Calculated properties

Cs2PrBiS4 (P2/m)
functional: r2SCAN+rVV10 shifted to the HSE06 gap
refractive index at 589 nm (nearly perpendicular to the ab plane): 2.49
refractive index at 589 nm (at 4° from a): 2.68
refractive index at 589 nm (along b): 2.72

Sr$_{2}$PdH$_{6}$ (strontium palladium hydride) (I4/mmm, No. 139)
functional: r2SCAN meta-GGA
wavelength (dip in reflectance): 390 nm
reflectance (dip in reflectance): 9 %

γ-Sr$_{2}$GeSe$_{4}$
functional: r2SCAN+rVV10
shear modulus: 17.7 GPa
Young's modulus: 45.2 GPa
Poisson ratio: 0.28
density: 4.66 g/cm³
hydrostatic bulk modulus: 33.0 GPa
universal anisotropy index: 0.17
observed: density 4.66 g/cm³ (orthorhombic, calculated from lattice parameters)

K$_{3}$La$_{2}$NdTe$_{6}$ (potassium lanthanum neodymium telluride) (C2/m, No. 12)
functional: r2SCAN+rVV10
mean electron mass: 0.55 m_e

La$_{3}$Si$_{2}$ (lanthanum silicide) (Immm, No. 71)
functional: r2SCAN meta-GGA
mean Bader basin volume (La): 26.8 Å³
mean Bader basin volume (Si): 29.8 Å³

Sc5Au4Sn (P4/mmm)
functional: r2SCAN meta-GGA
colour CIELAB (L*): 72
colour CIELAB (a*): 5
colour CIELAB (b*): 6
colour CIELAB (C*): 8

intermetallic Ti$_{4}$Ta$_{2}$Mo (P$\bar{1}$, No. 2)
functional: r2SCAN meta-GGA
shear modulus: 33.7 GPa
Young's modulus: 93.9 GPa
Poisson ratio: 0.39
density: 8.99 g/cm³
hydrostatic bulk modulus: 147 GPa
universal anisotropy index: 2.0

KIO$_{2}$Cl$_{2}$ (Cmcm, No. 63)
functional: r2SCAN+rVV10
field gradient Vzz (K): 3.24 ×10²¹ V/m²
field gradient's asymmetry (K): 0.51
quadrupole coupling size (K): 4.72 MHz
highest NQR line (K): 2.46 MHz
field gradient Vzz (I): -53.7 ×10²¹ V/m²
field gradient's asymmetry (I): 0.45

Ag2Au3In (Cmmm)
functional: r2SCAN meta-GGA
mean Bader basin volume (Ag): 16.2 Å³
mean Bader basin volume (Au): 20.1 Å³
mean Bader basin volume (In): 16.1 Å³

Ni$_{3}$Pt$_{4}$Sb (nickel platinum antimonide) (I4/mmm, No. 139)
functional: r2SCAN meta-GGA
interband ε2 (3 eV): 15
interband ε2 (5 eV): 6.6

intermetallic Sr$_{2}$Ca$_{2}$Mg (I4/mmm, No. 139)
functional: r2SCAN meta-GGA
energy of formation: -0.01 eV/atom

lanthanum aluminum oxide (Imma, No. 74)
functional: r2SCAN meta-GGA
r2SCAN gap without the coupling: 4.23 eV
observed: LaAlO3 (perovskite): band gap 5.6 eV (d-state bandgap)

CuZn2AlTe4 (I-42m)
functional: r2SCAN+rVV10
electron mass (in the ab plane): 0.14 m_e
electron mass (along c): 0.15 m_e

Ti4Mn3Co (P4/mmm)
functional: r2SCAN meta-GGA
plasma frequency: 3.66 eV
rms Fermi velocity: 3.25 ×10⁵ m/s
resistivity times mean free path: 13.1 ×10⁻¹⁶ Ω m²
lowest plasma frequency: 2.69 eV
highest plasma frequency: 4.06 eV
resistivity times mean free path along best axis: 10.3 ×10⁻¹⁶ Ω m²

AgAl$_{11}$O$_{17}$ (silver aluminum oxide) (Ama2, No. 40)
functional: r2SCAN meta-GGA
field gradient Vzz (Ag): 8.41 ×10²¹ V/m²
field gradient's asymmetry (Ag): 0.29

intermetallic Sr$_{3}$PtAu (Cmmm, No. 65)
functional: r2SCAN meta-GGA
mean Bader charge (Sr): 1.26 e
mean Bader charge (Pt): -2.07 e
mean Bader charge (Au): -1.71 e